Computed values

We ran r2SCAN on strontium disulfide (SrS₂) (I4/mcm, no. 140) (evaluated at temperature T = 600 K) and found that its lattice thermal conductivity κ_L in the a direction is 2.4 W m⁻¹ K⁻¹, its lattice thermal conductivity along the b axis is 2.4 W m⁻¹ K⁻¹ and its c-axis lattice thermal conductivity is 2.0 W m⁻¹ K⁻¹.
We ran r2SCAN on corundum (aluminum(III) oxide) (evaluated at temperature T = 300 K) and found that its lattice thermal conductivity κ_L in the a direction is 35 W m⁻¹ K⁻¹, its lattice thermal conductivity along the b axis is 35 W m⁻¹ K⁻¹ and its c-axis lattice thermal conductivity is 38 W m⁻¹ K⁻¹. Experiment gives Al2O3 (R-3c) a thermal conductivity of 31.2 W/(m K) (corundum, in the basal plane, 298 K) and a thermal conductivity of 0.33 W/(cm K) (corundum, along c, 298 K).
When YFeTeO6 (P-31c) (at 300 K) is calculated with r2SCAN+U, the lattice thermal conductivity κ_L in the a direction is 10 W m⁻¹ K⁻¹, the lattice thermal conductivity along the b axis is 10 W m⁻¹ K⁻¹ and the c-axis lattice thermal conductivity is 8.3 W m⁻¹ K⁻¹.
When Mo₂Te₃Se (P6̄m2, no. 187) (evaluated at temperature T = 300 K) is calculated with r2SCAN+rVV10, the lattice heat conductivity is 20 W m⁻¹ K⁻¹, the lattice thermal conductivity κ_l in the absence of isotopic disorder is 22 W m⁻¹ K⁻¹, the lattice thermal conductivity at a grain size of 100 nm is 9.4 W m⁻¹ K⁻¹, the lattice thermal diffusivity α_L is 13 mm²/s, the C_V per unit volume is 1.60 MJ/(m³ K) and the mode-heat-capacity-weighted average anharmonic linewidth as a percentage of frequency is 0.39.
We ran r2SCAN+U+rVV10 on CsNiBr3 (P63/mmc) (at 300 K) and found that its lattice thermal conductivity κ_L in the a direction is 0.59 W m⁻¹ K⁻¹, its lattice thermal conductivity along the b axis is 0.59 W m⁻¹ K⁻¹ and its c-axis lattice thermal conductivity is 2.2 W m⁻¹ K⁻¹.
We ran r2SCAN on MnCr2Se3S (Cm) (at 600 K) and found that its lattice heat conductivity is 2.1 W m⁻¹ K⁻¹, its lattice thermal conductivity κ_l in the absence of isotopic disorder is 2.1 W m⁻¹ K⁻¹, its lattice thermal conductivity at a grain size of 100 nm is 1.7 W m⁻¹ K⁻¹, its lattice thermal diffusivity α_L is 1.0 mm²/s, its C_V per unit volume is 2.05 MJ/(m³ K) and its mode-heat-capacity-weighted average anharmonic linewidth as a percentage of frequency is 3.0.
When Bi₂MgSr₂ (Cmc2₁, no. 36) (evaluated at temperature T = 300 K) is calculated with r2SCAN+rVV10, the lattice thermal conductivity κ_L in the a direction is 2.0 W m⁻¹ K⁻¹, the lattice thermal conductivity along the b axis is 1.2 W m⁻¹ K⁻¹ and the c-axis lattice thermal conductivity is 1.4 W m⁻¹ K⁻¹.
When VZnO₃ (Cmcm, no. 63) (evaluated at temperature T = 300 K) is calculated with r2SCAN+U, the lattice heat conductivity is 6.6 W m⁻¹ K⁻¹, the lattice thermal conductivity κ_l in the absence of isotopic disorder is 6.7 W m⁻¹ K⁻¹, the lattice thermal conductivity at a grain size of 100 nm is 4.5 W m⁻¹ K⁻¹, the lattice thermal diffusivity α_L is 3.0 mm²/s, the C_V per unit volume is 2.24 MJ/(m³ K) and the mode-heat-capacity-weighted average anharmonic linewidth as a percentage of frequency is 3.9.
When β-hafnium fluoride (evaluated at temperature T = 300 K) is calculated with r2SCAN, the lattice thermal conductivity κ_L in the a direction is 2.8 W m⁻¹ K⁻¹, the lattice thermal conductivity along the b axis is 2.7 W m⁻¹ K⁻¹ and the c-axis lattice thermal conductivity is 3.2 W m⁻¹ K⁻¹.
When Ba3In2(PO4)4 (P21/c) (at 300 K) is calculated with r2SCAN, the lattice thermal conductivity κ_L in the a direction is 1.2 W m⁻¹ K⁻¹, the lattice thermal conductivity along the b axis is 1.4 W m⁻¹ K⁻¹ and the c-axis lattice thermal conductivity is 1.6 W m⁻¹ K⁻¹.
We ran r2SCAN+rVV10 on SrAt2 (P-3m1) (at 300 K) and found that its lattice thermal conductivity κ_L in the a direction is 1.1 W m⁻¹ K⁻¹, its lattice thermal conductivity along the b axis is 1.1 W m⁻¹ K⁻¹ and its c-axis lattice thermal conductivity is 0.44 W m⁻¹ K⁻¹.
When CoNa₆S₄ (P6₃mc, no. 186) (evaluated at temperature T = 300 K) is calculated with r2SCAN, the lattice heat conductivity is 1.7 W m⁻¹ K⁻¹, the lattice thermal conductivity κ_l in the absence of isotopic disorder is 1.7 W m⁻¹ K⁻¹, the lattice thermal conductivity at a grain size of 100 nm is 1.4 W m⁻¹ K⁻¹, the lattice thermal diffusivity α_L is 0.91 mm²/s, the C_V per unit volume is 1.83 MJ/(m³ K) and the mode-heat-capacity-weighted average anharmonic linewidth as a percentage of frequency is 3.1.
When Al₂ZnSe₂S₂ (C2, no. 5) (evaluated at temperature T = 300 K) is calculated with r2SCAN, the lattice heat conductivity is 11 W m⁻¹ K⁻¹, the lattice thermal conductivity κ_l in the absence of isotopic disorder is 11 W m⁻¹ K⁻¹, the lattice thermal conductivity at a grain size of 100 nm is 4.6 W m⁻¹ K⁻¹, the lattice thermal diffusivity α_L is 6.7 mm²/s, the C_V per unit volume is 1.62 MJ/(m³ K) and the mode-heat-capacity-weighted average anharmonic linewidth as a percentage of frequency is 0.84.
We ran r2SCAN+rVV10 on AgYCaTe₃ (Pnma, no. 62) (evaluated at temperature T = 300 K) and found that its lattice thermal conductivity κ_L in the a direction is 1.0 W m⁻¹ K⁻¹, its lattice thermal conductivity along the b axis is 1.8 W m⁻¹ K⁻¹ and its c-axis lattice thermal conductivity is 1.2 W m⁻¹ K⁻¹.
When PbCuP2O7 (P21/c) (at 600 K) is calculated with r2SCAN, the lattice heat conductivity is 1.0 W m⁻¹ K⁻¹, the lattice thermal conductivity κ_l in the absence of isotopic disorder is 1.0 W m⁻¹ K⁻¹, the lattice thermal conductivity at a grain size of 100 nm is 0.96 W m⁻¹ K⁻¹, the lattice thermal diffusivity α_L is 0.35 mm²/s, the C_V per unit volume is 2.84 MJ/(m³ K) and the mode-heat-capacity-weighted average anharmonic linewidth as a percentage of frequency is 6.3.
We ran r2SCAN+rVV10 on Y₂NBr₂Cl (C2/m, no. 12) (evaluated at temperature T = 300 K) and found that its lattice heat conductivity is 3.8 W m⁻¹ K⁻¹, its lattice thermal conductivity κ_l in the absence of isotopic disorder is 3.8 W m⁻¹ K⁻¹, its lattice thermal conductivity at a grain size of 100 nm is 2.8 W m⁻¹ K⁻¹, its lattice thermal diffusivity α_L is 2.4 mm²/s, its C_V per unit volume is 1.57 MJ/(m³ K) and its mode-heat-capacity-weighted average anharmonic linewidth as a percentage of frequency is 1.5.
When Sr2Sb2O5 (Pnma) (at 600 K) is calculated with r2SCAN, the lattice heat conductivity is 1.6 W m⁻¹ K⁻¹, the lattice thermal conductivity κ_l in the absence of isotopic disorder is 1.6 W m⁻¹ K⁻¹, the lattice thermal conductivity at a grain size of 100 nm is 1.3 W m⁻¹ K⁻¹, the lattice thermal diffusivity α_L is 0.76 mm²/s, the C_V per unit volume is 2.14 MJ/(m³ K) and the mode-heat-capacity-weighted average anharmonic linewidth as a percentage of frequency is 5.9.
We ran r2SCAN on AlCo₂Nb₂Sb (I4̄2d, no. 122) (evaluated at temperature T = 300 K) and found that its lattice heat conductivity is 17 W m⁻¹ K⁻¹, its lattice thermal conductivity κ_l in the absence of isotopic disorder is 17 W m⁻¹ K⁻¹, its lattice thermal conductivity at a grain size of 100 nm is 9.4 W m⁻¹ K⁻¹, its lattice thermal diffusivity α_L is 7.3 mm²/s, its C_V per unit volume is 2.27 MJ/(m³ K) and its mode-heat-capacity-weighted average anharmonic linewidth as a percentage of frequency is 0.50.
We ran r2SCAN+rVV10 on copper antimony ditelluride (CuSbTe₂) (Pnma, no. 62) (evaluated at temperature T = 300 K) and found that its lattice heat conductivity is 1.5 W m⁻¹ K⁻¹, its lattice thermal conductivity κ_l in the absence of isotopic disorder is 1.5 W m⁻¹ K⁻¹, its lattice thermal conductivity at a grain size of 100 nm is 1.0 W m⁻¹ K⁻¹, its lattice thermal diffusivity α_L is 1.0 mm²/s, its C_V per unit volume is 1.41 MJ/(m³ K) and its mode-heat-capacity-weighted average anharmonic linewidth as a percentage of frequency is 2.7. Experimentally, CuSbTe2 (phase not stated) has a thermal conductivity of 1.34 W/(m K).
We ran r2SCAN on orthorhombic TiEu₂O₅ (evaluated at temperature T = 600 K) and found that its lattice heat conductivity is 3.2 W m⁻¹ K⁻¹, its lattice thermal conductivity κ_l in the absence of isotopic disorder is 3.2 W m⁻¹ K⁻¹, its lattice thermal conductivity at a grain size of 100 nm is 2.4 W m⁻¹ K⁻¹, its lattice thermal diffusivity α_L is 1.2 mm²/s, its C_V per unit volume is 2.76 MJ/(m³ K) and its mode-heat-capacity-weighted average anharmonic linewidth as a percentage of frequency is 4.7.
When CrFe₃Zn₂O₈ (R3̄m, no. 166) (evaluated at temperature T = 600 K) is calculated with r2SCAN+U, the lattice thermal conductivity κ_L in the a direction is 9.7 W m⁻¹ K⁻¹, the lattice thermal conductivity along the b axis is 9.7 W m⁻¹ K⁻¹ and the c-axis lattice thermal conductivity is 10 W m⁻¹ K⁻¹.
We ran r2SCAN on AlNiNd₃S₇ (P6₃, no. 173) (evaluated at temperature T = 300 K) and found that its lattice thermal conductivity κ_L in the a direction is 1.4 W m⁻¹ K⁻¹, its lattice thermal conductivity along the b axis is 1.4 W m⁻¹ K⁻¹ and its c-axis lattice thermal conductivity is 2.4 W m⁻¹ K⁻¹.
When double perovskite strontium yttrium ruthenate (evaluated at temperature T = 600 K) is calculated with r2SCAN, the lattice heat conductivity is 1.8 W m⁻¹ K⁻¹, the lattice thermal conductivity κ_l in the absence of isotopic disorder is 1.8 W m⁻¹ K⁻¹, the lattice thermal conductivity at a grain size of 100 nm is 1.6 W m⁻¹ K⁻¹, the lattice thermal diffusivity α_L is 0.63 mm²/s, the C_V per unit volume is 2.86 MJ/(m³ K) and the mode-heat-capacity-weighted average anharmonic linewidth as a percentage of frequency is 6.0.
We ran r2SCAN on strontium metaphosphate (SrP₂O₆) (P2₁/c, no. 14) (evaluated at temperature T = 300 K) and found that its lattice heat conductivity is 1.8 W m⁻¹ K⁻¹, its lattice thermal conductivity κ_l in the absence of isotopic disorder is 1.8 W m⁻¹ K⁻¹, its lattice thermal conductivity at a grain size of 100 nm is 1.6 W m⁻¹ K⁻¹, its lattice thermal diffusivity α_L is 0.95 mm²/s, its C_V per unit volume is 1.89 MJ/(m³ K) and its mode-heat-capacity-weighted average anharmonic linewidth as a percentage of frequency is 2.7.
We ran r2SCAN on lithium zinc phosphide (LiZnP) (F4̄3m, no. 216) (evaluated at temperature T = 300 K) and found that its lattice heat conductivity is 9.0 W m⁻¹ K⁻¹, its lattice thermal conductivity κ_l in the absence of isotopic disorder is 9.2 W m⁻¹ K⁻¹, its lattice thermal conductivity at a grain size of 100 nm is 4.1 W m⁻¹ K⁻¹, its lattice thermal diffusivity α_L is 3.9 mm²/s, its C_V per unit volume is 2.32 MJ/(m³ K) and its mode-heat-capacity-weighted average anharmonic linewidth as a percentage of frequency is 2.9.
We ran r2SCAN on RhNbO4 (P2/c) (at 600 K) and found that its lattice heat conductivity is 6.6 W m⁻¹ K⁻¹, its lattice thermal conductivity κ_l in the absence of isotopic disorder is 6.6 W m⁻¹ K⁻¹, its lattice thermal conductivity at a grain size of 100 nm is 4.9 W m⁻¹ K⁻¹, its lattice thermal diffusivity α_L is 1.9 mm²/s, its C_V per unit volume is 3.46 MJ/(m³ K) and its mode-heat-capacity-weighted average anharmonic linewidth as a percentage of frequency is 3.4.
We ran r2SCAN on SrGeSeO₆ (P312, no. 149) (evaluated at temperature T = 300 K) and found that its lattice thermal conductivity κ_L in the a direction is 13 W m⁻¹ K⁻¹, its lattice thermal conductivity along the b axis is 13 W m⁻¹ K⁻¹ and its c-axis lattice thermal conductivity is 6.6 W m⁻¹ K⁻¹.
When Cu2HgSiTe3S (Cm) (at 300 K) is calculated with r2SCAN+rVV10, the lattice thermal conductivity κ_L in the a direction is 1.4 W m⁻¹ K⁻¹, the lattice thermal conductivity along the b axis is 1.3 W m⁻¹ K⁻¹ and the c-axis lattice thermal conductivity is 1.2 W m⁻¹ K⁻¹.
When MgBa₃GeN₄ (Pnna, no. 52) (evaluated at temperature T = 600 K) is calculated with r2SCAN, the lattice thermal conductivity κ_L in the a direction is 1.1 W m⁻¹ K⁻¹, the lattice thermal conductivity along the b axis is 1.8 W m⁻¹ K⁻¹ and the c-axis lattice thermal conductivity is 1.0 W m⁻¹ K⁻¹.
When AlB2-type scandium diboride (evaluated at temperature T = 600 K) is calculated with r2SCAN (remark: metallic, and in good metals electrons carry most of the heat; by r2SCAN, their part is 84 W/(m K) at 300 K; the lattice part leaves out scattering by electrons, so may be too high), the lattice heat conductivity is 33 W m⁻¹ K⁻¹, the lattice thermal conductivity κ_l in the absence of isotopic disorder is 36 W m⁻¹ K⁻¹, the lattice thermal conductivity at a grain size of 100 nm is 21 W m⁻¹ K⁻¹, the lattice thermal diffusivity α_L is 9.0 mm²/s, the C_V per unit volume is 3.64 MJ/(m³ K) and the mode-heat-capacity-weighted average anharmonic linewidth as a percentage of frequency is 1.2.
When CrVO4-type indium orthophosphate (evaluated at temperature T = 600 K) is calculated with r2SCAN, the lattice thermal conductivity κ_L in the a direction is 6.6 W m⁻¹ K⁻¹, the lattice thermal conductivity along the b axis is 3.8 W m⁻¹ K⁻¹ and the c-axis lattice thermal conductivity is 4.6 W m⁻¹ K⁻¹.
We ran r2SCAN on GaCu₂BSe₄ (I4̄, no. 82) (evaluated at temperature T = 300 K) and found that its lattice thermal conductivity κ_L in the a direction is 5.2 W m⁻¹ K⁻¹, its lattice thermal conductivity along the b axis is 5.2 W m⁻¹ K⁻¹ and its c-axis lattice thermal conductivity is 5.7 W m⁻¹ K⁻¹.